Computed values

PBEsol run on Fe3AlGe (iron aluminum germanide), (10-11) film, ~8 Å thick, indexed on the ordered crystal's axes, outermost Al replaced by Ga finished: work function = 4.6 eV
r2SCAN run on intermetallic La2Pd2Au3 in C2/m, No. 12, V_{Pd}^0, calculated in a cell of 28 atoms finished: density of states within about 0.4 eV of the Fermi energy = 0.483 states/eV per atom
r²SCAN+D3(BJ)-ATM+SOC run on intermetallic Ca4AuAg2 in R-3m, No. 166 finished: density of states within about 0.4 eV of the Fermi energy = 0.638 states/eV per atom
HSE06 run on AlGa3Ir2Mn4Pt2Rh4 in Fmm2, No. 42 finished: density of states within about 0.4 eV of the Fermi energy = 0.131 states/eV per atom, spin polarisation in the vicinity of the Fermi level = 21.28 %, maximum spin magnetic moment on a single atom = 4.169 Bohr magnetons